Simulation summary

(111) surface of germanium with one H atop every top-layer Ge atom, etch step I(g) → I (on its neighbour Ge), with the surface's Ge-Ge parted (the first reaction of I• near the Ge-Ge back bond of (*Ge)GeI3; once the site has reacted with 2 HI), 1.25 nm² cell by r2SCAN+rVV10 (remark: not checked against measurements; its electronic state is in doubt; without the halogen atom's spin-orbit coupling) -> energy of reaction, separated reactants to product -1.21 eV
clean tungsten (110) surface, reaction TiCl3* → TiCl2* + Cl* (further dissociation; following TiCl4 → TiCl3* + Cl*; the grafted Ti is bonded to four W of the surface), 1.13 nm² cell by rev-vdW-DF2//r2SCAN+rVV10 (remark: not checked against measurements; the starting surface has a lower form) -> E_rxn -0.06 eV, ΔE_rxn, product at the best site found -0.52 eV
amorphous Si42C10O64 cell representing H-free SiOC with 9 at.% C, reaction Si-C + HCl → Si-Cl + H-C of one molecule with one Si-C bond, at one 1.89 Å bond picked as typical, with the attacked Si bonded to 3 O and 1 C, and the leaving C to 4 Si at angles of 107°, 114° and 117° to the bond by rev-vdW-DF2 on r2SCAN+rVV10 geometries (remark: the same calculation in r2SCAN+rVV10 missed its lab check on reaction energies; the glass is a bond-switching model) -> reaction energy relative to the gas-phase molecule and the pristine glass (negative = exothermic) 1.89 eV
Si(110):F (1 F per top Si), etch step (*Si)(*SiF)2SiF + F2(g) → (*Si)(*SiF)SiF2 + *SiF2 (F2 breaking the Si-Si chain bond), 1.25 nm² cell by RPBE//r2SCAN+rVV10 (remark: not checked against measurements; the molecule's second half may instead land elsewhere or escape) -> relative energy of the product (separated reactants = 0) -5.55 eV
reaction Zr(CH3CH(CH2)CH3)Br3* + H* → ZrBr3* + CH3CH(CH3)CH3* on Al-terminated D023-ZrAl3(110) by RPBE//rev-vdW-DF2 (remark: this method puts whole depositions too far uphill) -> reaction energy E_rxn, non-interacting separate adsorbates -0.42 eV
reaction Al(CH3CH(CH2)CH3)2Cl* → Al(CH3CH(CH2)CH3)Cl* + CH3CH(CH2)CH3* on Al/Cu-terminated θ-CuAl2(101) by rev-vdW-DF2 (remark: this method puts whole depositions too far uphill) -> reaction energy E_rxn, non-interacting separate adsorbates -0.02 eV
elementary step CH3C(CH)NCHCH* → CH3CCH* + CHCHN* over (Ni,Si)-terminated NiSi(010) indexed with b < a < c by r2SCAN+rVV10//rev-vdW-DF2 (remark: not checked against measurements) -> reaction energy E_rxn, non-interacting separate adsorbates -0.23 eV
scission of surface-bound SiI2OCH(CH3)2 into surface-bound CH3CH(CH3)O and SiI2 on the Si/Ti termination of Ti5Si3(0001) by optB88-vdW//rev-vdW-DF2 (remark: not checked against measurements; the program warned about an electronic state) -> reaction energy E_rxn, non-interacting separate adsorbates -1.14 eV
amorphous SiOCN (hydrogen content 11 at.%, cell composition Si40O40N18C10H14), reaction Si-C + HCl → Si-Cl + H-C of one molecule with one Si-C bond, at one 1.88 Å bond picked as typical, with the attacked Si bonded to 2 O and 2 C, and the leaving C to 2 H and 2 Si at angles of 106°, 107° and 120° to the bond by r2SCAN on r2SCAN+rVV10 geometries (remark: the same calculation in r2SCAN+rVV10 missed its lab check on reaction energies; the glass is a bond-switching model) -> reaction energy relative to the gas-phase molecule and the pristine glass (negative = exothermic) 0.19 eV
a-Zn2SiO4, reaction Si-O + NH3 → Si-NH2 + H-O of one molecule with one Si-O bond, at one 1.63 Å bond picked for a low transition state, with the attacked Si bonded to 4 O, and the leaving O to 1 Si and 2 Zn at angles of 112° and 141° to the bond by PBE0-D3(BJ) on r2SCAN+rVV10 geometries (remark: the same calculation in r2SCAN+rVV10 missed its lab check on reaction energies; a learned potential made the glass; other bonds change too; the search is unsure in glasses with a metal; the attacked bond doesn't fully break; includes a lasting rearrangement of the glass) -> reaction energy relative to the gas-phase molecule and the pristine glass (negative = exothermic) 0.19 eV
beta-Si3N4 (0001) surface bearing 6.0 NH2 and 6.0 NH per nm², etch step ClF3(g) → ClF2 (near the surface, with no covalent bond to it) + F (held as an anion, near the surface but with no covalent bond to it), with none of the surface's bonds parted (the first reaction of ClF3 near the Si-N back bond (to *NH) of (*N)2(*NH)SiF), 1.50 nm² cell by r2SCAN+rVV10 (remark: not checked against measurements; the gas has taken charge in one state, which semilocal DFT tends to put too low) -> energy of reaction, separated reactants to product -0.69 eV
hydroxylated α-Al2O3(0001) surface (15.3 bridging OH nm⁻²), reaction O-AlMeCl* + O3 → O-AlCl(OOOMe)* (oxidant's insertion; following O-H* + AlMe2Cl → O-AlMeCl* + CH4; the grafted Al is bonded to one O and two OH of the surface), 1.37 nm² cell by HSE06-D3(BJ)//r2SCAN+rVV10 (remark: not checked against measurements) -> product energy referenced to the separated reactants -3.53 eV, reaction energy ΔE, separated reactants → product, at the most favorable site found -3.68 eV
splitting of Al(CH2CHCH2)(CH3)2* into Al(CH3)2* and CH2CHCH2* on the NiAl(100) surface with aluminum as the outermost layer by optB88-vdW//rev-vdW-DF2 (remark: this method puts whole depositions too far uphill) -> reaction energy E_rxn, non-interacting separate adsorbates -0.54 eV
elementary step Si2H6_ad → 2 SiH3_ad on Rh(211) with a Cl precoverage of 5.6 × 10¹⁴ atoms/cm², 1.07 nm² cell by r2SCAN+rVV10//rev-vdW-DF2 (remark: not checked against measurements; an adsorbed state may be short-lived; only a state on top of the layer, and a chemisorbed one may have been missed; it may split as it lands; the slab's lower magnetic state isn't used) -> reaction energy E_rxn, non-interacting separate adsorbates -4.96 eV
clean niobium (110) surface, reaction H2 → H* + H* (dissociative adsorption), 1.23 nm² cell by rev-vdW-DF2//r2SCAN+rVV10 (remark: not checked against measurements) -> product energy referenced to the separated reactants -1.69 eV, reaction energy ΔE, separated reactants → product, at the most favorable site found -1.80 eV
the reaction Hf(cyclo[C(CH2)CHCHCHCH])* → Hf* + cyclo[C(CH2)CHCHCHCH]* on Si-terminated HfSi(210) (axes b < c < a) by RPBE//rev-vdW-DF2 (remark: this method puts whole depositions too far uphill) -> reaction energy E_rxn, non-interacting separate adsorbates 2.04 eV